formula & case & method & remark & result \\
\hline
(La,Ti):HfO$_{2}$, tetragonal P42/nmc, 12.5% La plus 6.25% Ti cation-site substitution with compensating vacancies on 3.12% of O sites & 0 GPa, Hf$_{26}$La$_{4}$Ti$_{2}$O$_{62}$ quasirandom supercell, single configuration & GGA-PBEsol & the same calculation in r2SCAN+rVV10 missed its lab check; the tetragonal cell is distorted, and is tetragonal only on average & average low-frequency dielectric constant at constant strain 30.6; lowest principal clamped static permittivity ε^S 25.7; intermediate principal component of the static permittivity tensor (clamped) 27.6; largest principal static dielectric constant at fixed strain 38.3 \\
gas-phase reaction RuCpEt(CO)2 → RuCpH(CO)2 + C2H4 & - & r2SCAN-D4//PBE0-D3(BJ) & not checked against measurements & ΔH(298 K) of reaction 69.4 kJ mol⁻¹ \\
aqueous cleavage of the Si-As bond of SiH2(OH)-AsH2 (a cluster model of arsenic-doped silicon) by HF & microsolvated by 3 extra waters, 1 mol/L etchant, associative route & PBE0-D3(BJ)/SMD//B3LYP-D4 & this method missed its lab check; the change with temperature is unreliable & common logarithm of the transition-state theory (TST) rate per bond per second in 1 molar etchant at 80 °C 3.2 \\
In at the Mo/α-Al$_{2}$O$_{3}$ coincidence phase boundary, (110) plane of Mo against the Al-terminated (0001) plane of α-Al$_{2}$O$_{3}$ & substituting for Mo 0.4 Å from the interface plane, towards the Al2O3, one solute atom per 0.77 nm², matched at 11:4 surface cells, rotated by 7.1°, Al2O3 strained by 2.4% and -3.9% & r2SCAN meta-GGA & not checked against measurements; an idealized interface, with no sites tried inside the Al2O3; the cell's two interfaces act on each other across the thin layer & energy change on moving the solute from a substitutional site in bulk Mo to the segregation site -0.73 eV \\
(Ga, Li) co-doped rutile TiO$_{2}$ (2 Ti-site Ga and 2 interstitial Li in 8 f.u.) & lowest-energy ordering found, stress-free lattice, symmetry C2, ideal rutile axes chosen so that a ≤ b, single domain, mechanically clamped response at 0 K & DFT-LDA & the same calculation in r2SCAN+rVV10 missed its lab check; functionals give different forms of the rutile cell; undoped rutile TiO2 comes out much too soft & Tr(ε$_{static}$)/3 49.0; static dielectric tensor component ε$_{aa}$ 38.8; total (electronic + ionic) dielectric constant along b 40.1; static ε$_{r}$ along c 68.3 \\
single-layer GeSe with the SnS-type structure & with -2% strain applied along armchair at constant zigzag lattice parameter, initialized polar and then relaxed & GGA-PBEsol & not checked against measurements & calculated band gap E$_{g}$ 0.8 eV \\
the gas-phase dissociation SiH2Br → SiHBr + H & - & CCSD(T)//ωB97X-D3(BJ) & not checked against measurements & energy required to break the bond at T = 0 K 2.48 eV \\
bare Ru(0001) surface & reaction HfCpCl3 → C5H4Cl3Hf* + H* (by C-H scission; HfCpCl3 = trichloro(cyclopentadienyl)hafnium) at a full inhibitor layer of butanethiol (bound by BuSH → C4H9S* + ½ H2; 5.7 per nm²), 1.57 nm² surface unit cell, gas-phase pressure of 10 Pa & transition-state theory on r2SCAN+rVV10 & not checked against measurements; from a constrained structure, not a true saddle; the final products' energy is unknown; the inhibitors move aside, over an unknown barrier; with estimated vibrations & log10 of net reaction events per site per second at 150 °C, disregarding competing reactions -58.8; log10 of net reaction events per site per second at 250 °C, disregarding competing reactions -47.9; log10 of net reaction events per site per second at 350 °C, disregarding competing reactions -40.5 \\
the aqueous cleavage of the Ta-O bond of TaO(OH)2-OTaO(OH)2 (a cluster model of Ta2O5) by two HF & 3 further explicit waters, etchant at 1 mol/L, its parts already together, a path on which the metal first binds the new group & ωB97M-V/SMD//B3LYP-D4 & this method missed its lab check; includes the metal's uptake of water; the metal may hold too few waters; forms with a further bridge, which can be much lower, were left out & electronic energy of the third intermediate relative to the separated reactants (with the bond whole and a new group other than water on the metal) -251.6 kJ/mol; electronic energy of the fourth transition state relative to the separated reactants (2 H transfers) -186.5 kJ/mol; electronic energy of the fourth intermediate relative to the separated reactants (with the bond whole and a new group other than water on the metal) -233.6 kJ/mol; electronic energy of the fifth transition state relative to the separated reactants (2 H transfers) -175.9 kJ/mol; electronic energy of the fifth intermediate relative to the separated reactants (with the bond whole and a new group other than water on the metal) -196.5 kJ/mol; electronic energy of the sixth transition state relative to the separated reactants (Ta-O breaks) -185.1 kJ/mol \\
bare NiSi(010), in the setting Pnma, whose b is the shortest axis & N atom (in C6H18N3Si; bonded to 2 C and Si; N-C 1.47 to 1.48 Å, N-Si 1.79 Å) of reacted SiH(NMe2)3 (split into C6H18N3Si (on Si) and H (on Ni)), coverage 0.89 per nm² & RPBE ΔSCF on r2SCAN+rVV10 geometries & not checked against measurements; the thin slab distorts; the surface is metastable, as it has a lower form; other products may be lower & N 1s binding energy shift with respect to N bound to 2 C and one Si in gaseous tris(dimethylamino)silane after addition of the adsorbate-free substrate's work function 0.21 eV \\
initially bare AlN(10-10), after adsorbing 13.0 F per nm² & removal of one surface atom as AlF3(g), 0.93 nm² cell & rev-vdW-DF2//r2SCAN+rVV10 & not checked against measurements; a rebuilt layer, which a real surface needn't reach; an upper bound; not fully relaxed & removal energy at the easiest site found, with any ligands taken from the surface 2.71 eV \\
monoclinic P21/c ZrO$_{2}$ doped with 6.25% Ti on the cation sites & in-plane cell vectors of the polar phase's (111) plane scaled by -1% biaxial strain, own orientation of lowest energy, one special quasi-random Zr$_{30}$Ti$_{2}$O$_{64}$ cell & r2SCAN meta-GGA & not checked against measurements; the monoclinic phase is strongly distorted & average low-frequency dielectric constant at constant strain 25.0; static out-of-plane κ at fixed strain, long axis ≈55° and twofold axis ≈55° from the film normal, normal within its acute angle 22.4; average high-frequency dielectric constant ε$_{∞}$ 4.93; lowest principal clamped static permittivity ε^S 17.5; intermediate principal component of the static permittivity tensor (clamped) 24.9; largest principal static dielectric constant at fixed strain 32.6 \\
single Mo adatom on a free-standing pristine hexagonal SiO$_{2}$ bilayer & - & rev-vdW-DF2 on r2SCAN+rVV10 geometries & not checked against measurements & trans-sheet penetration energy barrier measured from the as-landed position 1.15 eV \\
Si(100)-(2×1), with one H on each dimer atom & etch step F2(g) → 2 F (together on a further Si), with the surface's Si-Si and Si-H parted (the first reaction of F2 near the Si-Si dimer bond of (*Si)2(*SiH)SiF), 1.18 nm² cell & RPBE//r2SCAN+rVV10 & not checked against measurements & adsorption energy of the reactant in the initial state, negative when bound 0.06 eV \\
F adatom on Si/Ti-terminated Ti$_{5}$Si$_{3}$(0001) & - & RPBE//rev-vdW-DF2 & the same calculation in rev-vdW-DF2 missed its lab check; its magnetic state may differ from rev-vdW-DF2's; the program warned about an electronic state & chemisorption or physisorption energy (negative if bound) -5.81 eV; energy of formation from HF(g) and H$_{2}$(g) -2.13 eV \\
the gas-phase reaction Zn(OMe)2 + H2S → Zn(OMe)(SH) + MeOH & - & transition-state theory on ωB97M(2)//PBE0-D3(BJ) & not checked against measurements; the reactants first form a complex; the barrier from the reactants' complex may be much higher & base-10 logarithm of the per-molecule reaction rate in s⁻¹ at 200 °C and p(co-reactant) = 100 Pa 4.5; base-10 logarithm of the per-molecule reaction rate in s⁻¹ at 300 °C and p(co-reactant) = 100 Pa 4.2; base-10 logarithm of the per-molecule reaction rate in s⁻¹ at 400 °C and p(co-reactant) = 100 Pa 4.0 \\
bare Pt(111) surface & reaction Hf(NMe2)4 → Hf(NMe2)3* + NMe2* (Hf(NMe2)4 = tetrakis(dimethylamido)hafnium) at a full inhibitor layer of butanethiol (bound by BuSH → C4H9S* + ½ H2; 5.4 per nm²), 1.67 nm² surface unit cell, gas-phase pressure of 10 Pa & transition-state theory on optB88-vdW//r2SCAN+rVV10 & not checked against measurements; a surface atom is drawn up, over an unknown barrier; from a constrained structure, not a true saddle; with estimated vibrations & log10 k$_{fwd}$ (k$_{fwd}$ in s⁻¹, adsorbed reactant) at 250 °C -25.0 \\
cerium-doped tetragonal-phase ZrO$_{2}$ (P42/nmc), doping level 37.5% of cation sites & 0 GPa, Zr$_{20}$Ce$_{12}$O$_{64}$ quasirandom supercell, single configuration & r2SCAN meta-GGA & not checked against measurements; the tetragonal cell is distorted, and is tetragonal only on average & average high-frequency dielectric constant ε$_{∞}$ 5.81 \\
breakdown of N$_{2}$ already adsorbed on mixed aluminum/cobalt-terminated CoAl(110) into 2 adsorbed nitrogen atoms & - & r2SCAN+rVV10//rev-vdW-DF2 & the same calculation in rev-vdW-DF2 missed its lab check; the slab's lower magnetic state isn't used & E$_{TS}$ − E$_{IS}$, with the adsorbed reactant as initial state 2.26 eV; apparent activation barrier, referenced to the gas-phase reactant 1.19 eV \\
the reaction SiO* → O* + Si* on Mo(110) precovered with 16.9 Si per nm² & 1.12 nm² cell & harmonic transition-state theory on r2SCAN+rVV10//rev-vdW-DF2 & the same calculation in rev-vdW-DF2 missed its lab check on clean surfaces' barriers; the barrier may be too high, as the path starts above the reactants' lowest state & log10 k$_{fwd}$ (s⁻¹) at 200 °C 5.4; log10 k$_{fwd}$ (s⁻¹) at 300 °C 6.7; log10 k$_{fwd}$ (s⁻¹) at 400 °C 7.6; log10 of the reaction probability per incident gas molecule at 300 °C 0.0 \\
reaction Mo(C6H6)* → Mo* + C6H6* on Mo/N-terminated β-Mo2N(001) & - & r2SCAN+rVV10//rev-vdW-DF2 & the same calculation in rev-vdW-DF2 missed its lab check; DFT didn't follow the whole path & E$_{TS}$ − E$_{IS}$, with the adsorbed reactant as initial state 0.67 eV \\
clean (110) surface of RuAl & surface Ru atom (bonded to 6 Al and 4 Ru, and to Cl of the adsorbate; 0.1 Å above the adsorbate-free surface's top heavy atom) beside intact adsorbed SiMe3Cl, at a coverage of 1.00/nm² & r2SCAN+rVV10 & at best metastable, as a reacted form is lower & shortest Ru–Al bond length 2.58 Å; Ru-Al bond length (max) 2.64 Å; shortest Ru–Ru bond 2.98 Å; max. Ru-Ru bond distance 3.05 Å; substrate–adsorbate bond distance d(Ru–Cl) 2.57 Å \\
gas-phase reaction CoCp(CO) + Si(OH)2(OSiH3)2 → CoH(OSi(OH)(OSiH3)2)Cp(CO) & second reactant: a molecular model of a geminal silanol; surface modeled: silica & PBE0-D3(BJ)//ωB97X-D3(BJ) & not checked against measurements & molar reaction enthalpy Δ$_{r}$H at T = 298 K 24.3 kJ mol⁻¹ \\
decomposition of surface-bound CH$_{2}$NH$_{2}$ to surface-bound CH$_{2}$ and NH$_{2}$ on silicon-terminated Mo$_{3}$Si(110) & - & optB88-vdW//rev-vdW-DF2 & not checked against measurements & ΔE$_{r}$ (each adsorbed species calculated separately) -0.25 eV \\